Calculated properties

## BCuPt2 (Imma)
DFT-r2SCAN results
DOS within ~0.4 eV of E_F: 0.334 states/eV per atom

## Ag3Sn4 (R-3m)
DFT-r2SCAN results
DOS within ~0.2 eV of E_F: 0.435 states/eV per atom

## MoS5TeV2 (P3m1)
r2SCAN+D3(BJ) results
a-axis lattice constant: 3.232 angstrom
length of lattice vector c: 18.59 angstrom
ρ_calc: 4.795 g/cm3
mean nearest-neighbour (NN) spacing: 2.406 angstrom

## GaInO4Zn (R3m)
DFT-r2SCAN results
cell volume per atom: 11.6 Å³ per atom

## Ba2S3Sr (P-3m1)
EV93 results
CBM effective mass: 0.50 mₑ

## ordered Ga0.5Al0.5N (R3m), +1% [11-20] uniaxial strain, lateral dimensions fixed
DFT-r2SCAN results
strain-induced change in total energy: 1.273 meV per atom
applied uniaxial stress (σ > 0 for tension): 3.965 GPa

## AgInZr (P63/mmc)
PET-MAD-S 1.6 (machine-learned potential) results
ΔE_f: -0.26 eV atom⁻¹

## BaPt2As2 (I4/mmm)
DFT-r2SCAN results
resistivity ρ at 300 K: 22.6 μΩ·cm

## BeCd6S7 (R3m)
DFT-HSE06 results
computed band-gap energy: 2.31 eV

## Br4Rb2Se (I4/mmm), (110)-plane biaxial strain: -1%
DFT-PBEsol results
strain-induced change in total energy: 0.456 meV per atom
⟨σ_∥⟩ (tension positive): -0.201 GPa

## SnMoS4 (Amm2)
PBEsol+DMFT results
largest long-lived d-shell local moment in the paramagnetic state: 0.238 μ_B
highest instantaneous on-site magnetic moment of the d electrons: 1.777 μ_B
QP mass enhancement: 1.185

## ordered In0.5Al1.5NAs (P3m1), (11-20)-plane biaxial strain: -1%
vdW-DF2 results
cell volume per atom: 18.9 Å³ per atom

## CdAlSbSe (R3m), -3% biaxial strain in the (0001) plane
optB88-vdW results
cell volume per atom: 28.8 Å³ per atom

## Pt3Cd (Pm-3m)
OFR2 results
cell volume per atom: 15.9 Å³ per atom

## GaOsTl (I4mm)
DFT-r2SCAN results
DOS within ~0.2 eV of E_F: 0.204 states/eV per atom
average v_F: 4.943 10⁵ m/s

## NiAs-type IrSn (P63/mmc)
optB88-vdW results
DOS within ~0.2 eV of E_F: 0.395 states/eV per atom
average v_F: 7.681 10⁵ m/s